Computed values

InAlBr4 (P-1) by B3LYP → computed energy band gap 3.30 eV